Calculated properties

*BHCl2 → *BHCl + *Cl over Ir(111)
functional: rev-vdW-DF2
remark: not checked against measurements
reaction energy (each species adsorbed separately): -0.40 eV